Calculated properties

With HSE06+D3, we obtain for ottemannite Sn2S3 (space group Pnma) a magnetic moment per atom of 0.00 μB/atom. With r2SCAN meta-GGA, we obtain for a neutral Ga vacancy in Ga27As25N2 (space group P1) a change in net magnetic moment per vacancy of 0.00 μB. Calculations on neutral V_C in C4CoLu3 (space group Immm, orthorhombic) (C-rich regime) with r2SCAN meta-GGA yield a defect formation energy of 1.52 eV. With HSE06 hybrid DFT, we obtain for AlGa7O28Si8 (space group P1, triclinic) a calculated bandgap of 5.94 eV. With r2SCAN meta-GGA, we obtain for the (001) surface of Cu2ZnGeSeS3 (space group Cm) a specific surface energy of 0.46 J/m^2. With the study of a defect (r²SCAN, against HSE06's band edges), we obtain for interstitial H in Mg2C (space group Fm-3m) a mid-gap defect formation energy in the most favourable chemical-potential limit of 0.69 eV. Calculations on Al2PdZr (space group Cmcm, orthorhombic) with r2SCAN meta-GGA yield a mass per unit volume of 6.13 g/cm3, a formation energy with respect to competing phases of 35 meV/atom, a cohesive energy of 5.01 eV/atom and a N(EF) of 0.36 per eV per atom. With r2SCAN meta-GGA, we obtain for the (20-21) surface of Ta6CN2 (space group P-31m) a work function of 3.55 eV. Calculations on Ge5Ir3Sc2 (space group Ibam, orthorhombic) (nonmagnetic calculation) with r2SCAN meta-GGA yield an atomic volume of 17.2 Å^3/atom. With r2SCAN meta-GGA, we obtain for neutral V_N in AlN8Zr7 (space group Fm-3m, cubic) (N-rich regime) a defect formation energy of 3.47 eV. With r2SCAN meta-GGA, we obtain for Ti4NiBi2 (space group I4/mcm) an elongation of the equilibrium crystal habit of 1.62, a Wulff shape flatness of 1, a relative area of the most exposed facet family in the Wulff construction of 68 %, a weighted surface energy γ̄ (Wulff shape) of 0.99 J/m^2 and a formation energy of a 5-nanometer particle of -0.171 eV/atom. With r²SCAN+rVV10, we obtain for Ba3(PSe4)(PO4) (space group P-1) a magnetic moment per atom of 0.00 μB/atom. With the study of doping limits (r²SCAN, against HSE06's band edges), we obtain for Ag2GeMgTe4 (space group I-42m, tetragonal) an EC − EF at the n-type doping limit of 0.37 eV, a p-type doping limit relative to the valence band maximum of 0.00 eV and a minimum of the electron and hole doping limits of 0.00 eV. Calculations on a (111)-oriented surface of AuCu3-type LaPd3 with RPA, on RPBE's structures yield an adsorption energy of CO in the random phase approximation of -1.02 eV. Calculations on Pd7Se4 (space group P21212) with r2SCAN meta-GGA yield a rigidity modulus of 29 GPa and a Young modulus of 81 GPa. With r²SCAN+rVV10, we obtain for a neutral Te vacancy in PbSnTe2 (space group P4/mmm) (Te-rich) a defect formation energy of 2.26 eV. Calculations on BiFO3Zr (space group P-1, triclinic) with r²SCAN+rVV10 yield a K0 of 71 GPa. Calculations on Hg3S2Te (space group C2, monoclinic) with HSE06 hybrid DFT yield a calculated smallest direct band-gap energy Eg,dir of 1.38 eV and a calculated Eg^SOC of 1.27 eV. Calculations on Mg2CdZn2S5 (space group I-4m2) with HSE06 hybrid DFT yield a formation energy per atom of -1.16 eV/atom. With r2SCAN meta-GGA, we obtain for the (30-31) surface of YAgSn (space group P-62m) a work function of 3.87 eV. With r²SCAN+rVV10, we obtain for a (332)-oriented surface of GeTh2 (space group I4/mcm, tetragonal) a work function of 3.49 eV. With r2SCAN meta-GGA, we obtain for AgLuPb (space group P-62m, hexagonal) a mass per unit volume of 11.49 g/cm3, a formation energy with respect to competing phases of 20 meV/atom, a cohesive energy of 3.70 eV/atom and a N(EF) of 0.12 per eV per atom. Calculations on BiPtTe (space group P213, cubic) with r²SCAN+rVV10 yield a K0 of 100 GPa. With HSE06 hybrid DFT, we obtain for IrO12Sr4Ti3 (space group P4/m, tetragonal) an atomic volume of 11.9 Å^3/atom.